First-principles data

O_i at the asymmetric 86° GB (8 -9 1 5)/(4 -3 -1 -15), hcp Ru, site ranked 1 of 143 from the most stable by a learned potential, 0.97 solute atoms per nm²; GGA-PBEsol (remark: not checked against measurements); impurity segregation energy from the most stable site in the ruthenium bulk (negative if the impurity is bound) -2.10 eV